Cu2VO3(AsO4) (Cm); r2SCAN and HSE06; strongest infrared line: 736 cm-1; strongest infrared line's intensity: 1864 km/mol; total infrared intensity: 9138 km/mol; highest polar longitudinal frequency: 1019 cm-1
SrCoOSe (P63mc); r2SCAN and HSE06; strongest infrared line: 572 cm-1; strongest infrared line's intensity: 598 km/mol; total infrared intensity: 1422 km/mol; highest polar longitudinal frequency: 648 cm-1
VCrInF$_{6}$ (P312, #149); r2SCAN+U and HSE06; strongest infrared line: 494 cm-1; strongest infrared line's intensity: 920 km/mol; total infrared intensity: 2441 km/mol; highest polar longitudinal frequency: 571 cm-1
MnNaRb$_{2}$O$_{4}$ (P2$_{1}$/m, #11); r2SCAN+U and HSE06; strongest infrared line: 751 cm-1; strongest infrared line's intensity: 802 km/mol; total infrared intensity: 3112 km/mol; highest polar longitudinal frequency: 861 cm-1
Sr$_{7}$H$_{12}$Cl$_{2}$ (P$\bar{6}$, #174); DFT (r2SCAN); strongest infrared line: 717 cm-1; strongest infrared line's intensity: 8755 km/mol; total infrared intensity: 35067 km/mol; highest polar longitudinal frequency: 1080 cm-1
Cu2MgSnS4 (I-42m); DFT (r2SCAN); strongest infrared line: 337 cm-1; strongest infrared line's intensity: 853 km/mol; total infrared intensity: 1914 km/mol; highest polar longitudinal frequency: 370 cm-1
Li5NbO5 (C2/c); DFT (r2SCAN); strongest infrared line: 661 cm-1; strongest infrared line's intensity: 933 km/mol; total infrared intensity: 7297 km/mol; highest polar longitudinal frequency: 845 cm-1
Zn2TiON2 (Cmc21); DFT (r2SCAN); strongest infrared line: 698 cm-1; strongest infrared line's intensity: 1812 km/mol; total infrared intensity: 5972 km/mol; highest polar longitudinal frequency: 846 cm-1